Computed values

PBEsol on HSE06 bands + spin-orbit coupling run on TiSiC2 (P-4m2, no. 115), biaxially strained by +1% in the (110) plane (remark: doubtful) finished: μn (directional avg., T = 300 K) = 763.7 cm² V⁻¹ s⁻¹, 300 K electron mobility averaged within the strain plane = 894.4 cm² V⁻¹ s⁻¹, 300 K electron mobility, perpendicular to the plane of strain = 502.4 cm² V⁻¹ s⁻¹, Tr(μh)/3 at room temperature = 151.1 cm² V⁻¹ s⁻¹, mean in-plane hole mobility at room temperature (plane of strain) = 194.4 cm² V⁻¹ s⁻¹, μp normal to the strained plane at room temperature = 64.65 cm² V⁻¹ s⁻¹